Simulation summary

When GaAl5SbAs5 [P3m1] ((0001)-plane biaxial strain: -1.5%) is calculated with TASK, the theoretical bandgap is 1.21 eV.

We ran PBEsol on IrIn2 [Fm-3m] and found that its Θ_D (elastic) is 216.0 K.

We ran HSE06 on ScGe [P21/m] and found that its cell volume per atom is 19.0 Å3/atom.

When IrRhCdPb [F-43m] is calculated with LDA, the DOS within ~0.2 eV of E_F is 0.674 states/eV per atom and the average band velocity magnitude at E_F is 3.628 10⁵ m/s.

When Ca2ZnO2ClBr [I4mm] (with the lattice vectors of Sr2ZnO2ClBr) is calculated with r2SCAN, the lowest q = 0 optical phonon frequency ν_opt (minus sign if imaginary) is 67.55 1/cm, the one-third of the trace of the high-frequency dielectric tensor is 3.515, the static refractive index n(0) averaged over directions is 1.875 and the n_e − n_o is -0.029.

When YAgSeS [P3m1] ((0001)-plane biaxial strain: +0.5%) is calculated with MS-B86bl, the theoretical bandgap is 1.93 eV.

When AsOF [P21] is calculated with HSE06+D3(BJ), the lowest q = 0 optical phonon frequency ν_opt (minus sign if imaginary) is 65.55 1/cm.

We ran PBEsol on InRuAs [P-62m] and found that its DOS within ~0.2 eV of E_F is 0.696 states/eV per atom.

We ran HSE06 on In3AlP2As2 [R3m] and found that its theoretical bandgap is 1.21 eV.

When rock-salt ZnO ((110)-plane biaxial strain: +1.5%) is calculated with r2SCAN, the mass density is 6.787 g cm⁻³, the average nearest-neighbour interatomic distance is 2.142 Å, the min. O–1NN distance is 2.142 Å, the first-shell O bond distance (max.) is 2.171 Å and the strain component in the direction normal to (110) is -1.294 %. As measured, unstrained ZnO (rock salt, Fm-3m) has a density of 6.91 g/cm³.

When Ta3Pt2 [Fmmm] is calculated with r2SCAN, the theoretical bandgap is 0.00 eV.

When H2InBr5 [P1] is calculated with rev-vdW-DF2 (remark: doubtful: it includes the strain energy of another functional's geometry), the formation enthalpy is -0.66 eV/atom.